Crystal  Space group  System  Functional  Remark  Result  measured
GaAs  F-43m, No. 216  ordered alloy formed by replacing 1 out of every 8 As atoms with S, neutral Ga8As7S cell of symmetry F-43m, in tension along [111], other stresses relaxed  HSE06 on r2SCAN geometries  on a coarse k-mesh that may miss the band edges  HOMO–LUMO gap at the maximum r2SCAN stress (zero if the dopant introduces carriers) 0.00 eV  -
Al₂O₃  R-3c, No. 167  decohesion between adjacent (0001) planes, corundum-type structure, cut between atomic planes 0.48 Å apart, with Al outermost on both sides  r²SCAN  on a k-mesh that may miss the band edges  theoretical band gap at a rigid opening of 0.15 Å 7.02 eV; theoretical band gap at a rigid opening of 0.3 Å 6.63 eV; theoretical band gap at a rigid opening of 0.45 Å 6.04 eV; theoretical band gap at a rigid opening of 0.54 Å 5.63 eV; theoretical band gap at a rigid opening of 0.6 Å 5.34 eV; theoretical band gap at a rigid opening of 0.8 Å 4.36 eV  -
Σ29 (520)[001] symmetric tilt grain boundary in diamond-cubic Ge  -  -  HSE06  from thin grains and few k-points, so it can be tenths of an eV off; may depend on the cell's size  theoretical band gap 1.05 eV; highest occupied level relative to the bulk VBM -0.24 eV; lowest unoccupied level measured from the bulk CBM 0.09 eV  -
(102)-oriented twin boundary within monoclinic HfO₂  -  -  HSE06  from thin grains and few k-points, so it can be tenths of an eV off  theoretical band gap 5.79 eV; highest occupied level relative to the bulk VBM -0.03 eV; lowest unoccupied level measured from the bulk CBM 0.09 eV  -
AlN  P6₃mc, No. 186  ordered alloy formed by replacing 1 out of every 8 Al atoms with In, wurtzite structure, neutral Al7InN8 cell of symmetry P3m1, in shear on (10-10) along [-12-10], other stresses relaxed  HSE06 on r2SCAN geometries  on a coarse k-mesh that may miss the band edges  HOMO–LUMO gap at the maximum r2SCAN stress (zero if the dopant introduces carriers) 3.74 eV  -
free-standing monolayer 1T-ZrS2  -  -  dielectric-dependent range-separated hybrid r2SCAN  -  theoretical band gap 2.86 eV  -
Si  Fd-3m, No. 227  ordered alloy formed by replacing 1 out of every 8 Si atoms with Ge, neutral Si7Ge cell of symmetry P-43m, in shear on (111) along [11-2], other stresses relaxed  HSE06 on r2SCAN geometries  on a coarse k-mesh that may miss the band edges  HOMO–LUMO gap at the maximum r2SCAN stress (zero if the dopant introduces carriers) 0.00 eV  -
Σ35 (513)[11-2] symmetric tilt grain boundary in rock-salt MgO  -  -  HSE06  from thin grains and few k-points, so it can be tenths of an eV off; the two grains' band edges are offset, which narrows the gap  theoretical band gap 4.99 eV; highest occupied level relative to the bulk VBM 0.01 eV; lowest unoccupied level measured from the bulk CBM -1.15 eV  -
(311) interface between twin-related β-Ga₂O₃ domains  -  -  HSE06  from thin grains and few k-points, so it can be tenths of an eV off; a lower structure may exist  theoretical band gap 3.88 eV; highest occupied level relative to the bulk VBM 0.07 eV; lowest unoccupied level measured from the bulk CBM -0.23 eV  -
AlAs  F-43m  in shear on (111) along [11-2], other stresses relaxed  r²SCAN  on a k-mesh that may miss the band edges  theoretical E_gap (shear strain = 0%) 1.81 eV; theoretical E_gap (shear strain = 1.4%) 1.72 eV; theoretical E_gap (shear strain = 3.5%) 1.60 eV; theoretical E_gap (shear strain = 7%) 1.39 eV; theoretical E_gap (shear strain = 10.5%) 1.19 eV; theoretical E_gap (shear strain = 14%) 0.98 eV  -
LiNbO₃  R3c, No. 161  LiNbO3-type structure, in tension along [2-1-10], other stresses relaxed  HSE06 on r2SCAN geometries  on a coarse k-mesh that may miss the band edges  band gap at the r2SCAN maximum stress 4.87 eV  -
Al  Fm-3m  free-standing 0.45 nm diameter [100] nanowire, 4 atoms per repeat  r²SCAN  magnetic here, unlike the bulk, perhaps spuriously; another spin state competes  theoretical band gap 0.20 eV  undoped Al (Fm-3m): band gap = 0 eV (a metal, no gap)